- Nd3GeS2 [Immm], (010) surface: r2SCAN surface energy σ 0.71 J m⁻²
- Li2Cu5Be6 [R-3m], (0001) surface: r2SCAN surface energy σ 1.33 J m⁻²
- ordered Hf0.5Zr0.5O2 [P21], (10-2)-oriented surface: r2SCAN surface energy σ 1.50 J m⁻²
- 2H-AlAuO2 [P63/mmc], (21-30)-oriented surface: r2SCAN surface energy σ 1.32 J m⁻²
- BeGa2O4 (beryllium gallium oxide) [I-42d], (100)-oriented surface: r2SCAN surface energy σ 1.53 J m⁻²
- Cu3Au3Ta2Te8 (copper gold tantalum telluride) [R3m], (11-20)-oriented surface: r2SCAN surface energy σ 0.45 J m⁻²
- tungsten trioxide [R3c], (02-21)-oriented surface: r2SCAN (remark: perhaps lowered by a distortion) surface energy σ 0.67 J m⁻²
- Sc7As4Te3 [R-3m], (01-15) surface: PBEsol surface energy σ 0.98 J m⁻²
- BeAl2Ta2O9 [R-3c], (11-20) surface: r2SCAN surface energy σ 1.51 J m⁻²
- Nd2Zn6PbGe2 (neodymium zinc lead germanide) [Amm2], (013)-oriented surface: r2SCAN surface energy σ 0.95 J m⁻²
- NdZn2Ge2 (neodymium zinc germanide) [I4/mmm], (114)-oriented surface: r2SCAN surface energy σ 0.70 J m⁻²
- GaRh3S6 [P21], (101) surface: r2SCAN surface energy σ 0.98 J m⁻²